First-principles data

[GGA-PBE] NbZrSi2O8 [I-4m2, no. 119], +2.4% uniaxial deformation along [001]: mean density of states in a window of roughly ±0.4 eV centred on EF = 0.264 states/eV per atom
[GGA-PBE] AuAlSb4O12 [P2/m, no. 10], -1.6% isotropic strain within the (010) plane (remark: doubtful): mean density of states in a window of roughly ±0.4 eV centred on EF = 0.101 states/eV per atom
[PBE+D3(BJ)] NbW2MoSe8 [P-6m2], -3% biaxial strain in the (0001) plane (remark: doubtful): mean density of states in a window of roughly ±0.4 eV centred on EF = 0.253 states/eV per atom
[GFN1-xTB (tight binding)] GaB5N5P [P3m1, no. 156], +2.4% isotropic strain within the (0001) plane (remark: doubtful: it relaxed to a cell whose proportions differ from the given one's by over 8%): mean density of states in a window of roughly ±0.4 eV centred on EF = 0.100 states/eV per atom, total energy per atom referenced to zero strain = 1.439 meV per atom, average in-plane stress (tensile positive) = 4.095 GPa
[GGA-PBEsol] stannite-type Cu2CoSiS4, -0.8% isotropic strain within the (001) plane: mean density of states in a window of roughly ±0.4 eV centred on EF = 0.421 states/eV per atom, maximum local spin moment = 1.856 Bohr magnetons, total energy per atom referenced to zero strain = 1.052 meV per atom
[PW91] TiNbVN3 [P-6m2, no. 187], P-6m2 configuration, 0% heteroatomic pairs: mean density of states in a window of roughly ±0.4 eV centred on EF = 0.447 states/eV per atom
[GGA-PBEsol] PdS2 [Pbca]: mean density of states in a window of roughly ±0.4 eV centred on EF = 0.240 states/eV per atom
[GGA-PBEsol] Nb7Ni6 μ phase: mean density of states in a window of roughly ±0.4 eV centred on EF = 1.001 states/eV per atom
[r2SCAN+D4] CsS2O6 [Fd-3m, no. 227]: mean density of states in a window of roughly ±0.4 eV centred on EF = 0.051 states/eV per atom
[PBE+D3(BJ)] TaWMo2S8 [Imm2, no. 44], +2.4% isotropic strain within the (010) plane: mean density of states in a window of roughly ±0.4 eV centred on EF = 0.212 states/eV per atom, total energy per atom referenced to zero strain = 17.02 meV per atom, average in-plane stress (tensile positive) = 6.158 GPa
[optB88-vdW] IrPtNi6Si8 [Pm, no. 6], +1.2% isotropic strain within the (001) plane: mean density of states in a window of roughly ±0.4 eV centred on EF = 0.276 states/eV per atom
[r2SCAN+D3(BJ)-ATM] Ti3ReS5Se3 [P3m1, no. 156]: mean density of states in a window of roughly ±0.4 eV centred on EF = 0.339 states/eV per atom
[GGA-PBE] Sn4S4SeTe3 [Pm]: mean density of states in a window of roughly ±0.4 eV centred on EF = 0.273 states/eV per atom
[SCAN] PbSi5Ge6 [P3m1, no. 156], +3% uniaxial deformation along [0001]: mean density of states in a window of roughly ±0.4 eV centred on EF = 0.131 states/eV per atom
[GGA-PBE] ordered PtS1.4Se0.6 [P3m1, no. 156], P3m1 configuration, 30% heteroatomic pairs: mean density of states in a window of roughly ±0.4 eV centred on EF = 0.161 states/eV per atom
[r²SCAN] ScBSb2 [Amm2, no. 38]: mean density of states in a window of roughly ±0.4 eV centred on EF = 0.458 states/eV per atom